Calculated properties

Calculations on diffusion of the Ti self-interstitial along the metastable form of the coincidence interface of C54 TiSi2(001) with N-terminated wurtzite AlN(000-1) (supercell of 4:9 surface unit cells, 0.1° in-plane rotation, 2.5% and 1.9% strain applied to AlN, indexed with a < b < c) with RPBE (remark: the same calculation in r2SCAN missed its lab check; an idealized interface; the defect's lowest form includes an antisite, and might come apart; not relaxed in its magnetic state; the clean interface may be only metastable) yield a defect formation energy at the boundary minus that of the same defect in bulk TiSi₂ of -3.68 eV. With transition-state theory on r2SCAN+rVV10, we obtain for the reaction HfCp(NMe2)3 → Hf(C5H5)(NMe2)2* + NMe2* (HfCp(NMe2)3 = (cyclopentadienyl)tris(dimethylamido)hafnium) at a full inhibitor layer of pyrrole (bound by pyrrole → C4H4N* + ½ H2; 4.7 per nm²), less one molecule per cell, on clean W(110) (cell footprint 1.48 nm², gas pressure set to 10 Pa) (remark: not checked against measurements; from a constrained structure, not a true saddle; the final products' energy is unknown; the inhibitors move aside, over an unknown barrier; with estimated vibrations) a log10 of the net rate per site in s⁻¹ at 150 °C, ignoring competing reactions of -26.5, a log10 of the net rate per site in s⁻¹ at 250 °C, ignoring competing reactions of -22.8 and a log10 of the net rate per site in s⁻¹ at 350 °C, ignoring competing reactions of -20.3. With HSE06 ΔSCF on r2SCAN+rVV10 geometries, we obtain for a C atom (in C3H5O2; bonded to 2 O and C) of reacted EtCOOH (split into C3H5O2 (on Hf) and H (on O)) on hydroxylated m-HfO₂(-111) with terminal and bridging OH coverages of 2.3 and 2.3 nm⁻² (areal coverage of 0.76 per square nanometer) (remark: not checked against measurements; other products may be lower; less sure, as electrons probably drifted into a level that the hole pulls down) a core-level C 1s binding-energy shift (relative to C bonded to 2 O and C in gaseous EtCOOH) of -1.12 eV. Calculations on Fe on In's site in bixbyite In2O3 [Ia-3] (S6-symmetric In site, neutral, 5 unpaired electrons, 1e20 defects/cm³) with HSE06 (partly with r2SCAN force constants) + T-matrix and Boltzmann transport (remark: the same calculation in r2SCAN missed its lab check; leaves out scattering by the defect's spin or reorientation) yield a κL (300 K, boundary MFP 20 nm) of 3.71 W m⁻¹ K⁻¹, a κL (300 K, boundary MFP 100 nm) of 6.09 W m⁻¹ K⁻¹ and a κL (300 K, boundary MFP 1000 nm) of 10.1 W m⁻¹ K⁻¹. With r2SCAN + T-matrix and Boltzmann transport, we obtain for Na on C's site in C [Fd-3m] (charge +1, 2 unpaired electrons, no free-carrier scattering, 1e20 defects/cm³) (remark: this method missed its lab check on dopants that give free carriers; leaves out scattering by the defect's spin or reorientation; rough, as its spin state depends on the k-points) a phononic thermal conductivity kph at 200 K of 898 W m⁻¹ K⁻¹, a phononic thermal conductivity kph at 400 K of 480 W m⁻¹ K⁻¹ and a phononic thermal conductivity kph at 600 K of 406 W m⁻¹ K⁻¹. With r2SCAN+rVV10, we obtain for H₂S on clean Ni(100) (coverage 1.04 × 10¹⁴ cm⁻², molecular state) (remark: at best metastable, as a reacted form is lower in r2SCAN+rVV10) a Q_Bader(adsorbate), net of -0.02 e, a work function change upon adsorption of -0.81 eV and an adsorbate magnetic moment, Hirshfeld spin analysis, magnitude of 0.02 μB. Calculations on Cu₅₀Ta₅₀, amorphous phase (non-spin-polarized, neighbour cutoff = sum of covalent radii + 0.45 Å) with r²SCAN (remark: a learned potential made the glass) yield an average first-shell Cu-Cu distance of 2.55 angstrom, a mean Cu-Ta bond length of 2.82 angstrom and an average first-shell Ta-Ta distance of 3.04 angstrom. With r2SCAN+rVV10, we obtain for SiH3(NMe2) adsorbed on bare AlN(10-10) (coverage 1.08 × 10¹⁴ cm⁻², molecular state) (remark: at best metastable, as a reacted form is lower in r2SCAN+rVV10) a deformation energy of the substrate of 1.31 eV, an adsorbate distortion energy of 3.23 eV, an interaction energy of the deformed adsorbate and surface of -6.69 eV and a change in nonlocal dispersion energy on adsorption of -0.45 eV. With rev-vdW-DF2, we obtain for the SiClN(C(CH₃)(NCH₃))(CH₃) fragment on the CoSi₂(111) surface terminated by Si (remark: this method missed its lab check) a formation energy with gas-phase CH₄, NH₃, SiH₄, HCl and H₂ molecules as reference of 1.33 eV. Calculations on a full inhibitor layer of trimethylamine (bound by NMe3 → C3H8N* + ½ H2) on clean Cu(111) (surface cell area 1.48 nm², 2.7 molecules nm⁻²) with optB88-vdW//r2SCAN+rVV10 (remark: r2SCAN+rVV10 missed its lab check on layers' densities and losses; the full layer is unfavourable at 200 °C and 100 Pa; this layer may not form) yield a mean per-molecule reaction energy (ΔE) of 0.29 eV and a ΔEr of re-attaching the weakest-held molecule of 0.45 eV. With DD-r2SCAN, we obtain for a vacancy of O in HfZrO4 [Pc] (on the O site with 2 Hf + 2 Zr neighbours at a mean 2.19 Å, net spin 1 μB at charge +1 and 0 μB at charge 0, in a metastable form at charge +1) (remark: such barriers missed their lab check, and real ones can be far lower) a classical activation energy for electron capture at charge +1, from the CC diagram of 0.37 eV and a Marcus-theory energy barrier to electron capture, initial charge +1 of 0.30 eV. Calculations on the gas-phase dissociation MoO2(NEtMe) → MoO(NEtMe) + O with PBE0-D3(BJ)//ωB97X-D3(BJ) (remark: not checked against measurements) yield a bond cleavage energy at 0 K of 6.41 eV. With PBE0-D3(BJ)//ωB97X-D3(BJ), we obtain for the gas-phase oxidative addition Ir(EtCp) + HI → IrH(EtCp)I (remark: the same calculation in ωB97M-V missed its lab check on transition metals' reaction enthalpies; strong spin-orbit coupling is left out) a heat of reaction ΔH at 298 K of -387.3 kJ/mol. Calculations on the gas-phase dissociation SiH2BrI → SiH2Br + I with B2GP-PLYP-D3(BJ)//ωB97X-D3(BJ) (remark: not checked against measurements) yield a bond cleavage energy at 0 K of 3.10 eV. Calculations on the reaction [C2H3O2]* + Hf(NMe2)4 → NMe2* + [C2H3O2]Hf(NMe2)3 (Hf(NMe2)4 = tetrakis(dimethylamido)hafnium) at a full inhibitor layer of acetic acid (bound by AcOH + OH* → C2H3O2* + H2O; 3.4 per nm²) on amorphous SiO₂ surface bearing 4.1 OH groups per nm² (1.45 nm² of surface per supercell) with HSE06-D3(BJ)//r2SCAN+rVV10 (remark: not checked against measurements; one patch of a glass that a learned potential made; the slab has a lower form) yield a reaction energy from the separated reactants to the adsorbed products of -1.75 eV and a ΔE, separated reactants → separated products of -0.72 eV. With rev-vdW-DF2 on r2SCAN+rVV10 geometries, we obtain for a single Y adatom on freestanding graphene with a six-atom vacancy where one complete ring is removed (remark: the same calculation in r2SCAN+rVV10 missed its lab check) a binding energy at the global-minimum site with respect to the free atom, positive if bound of 10.98 eV and an energy at the most stable site relative to an adatom on the pristine sheet of -9.28 eV.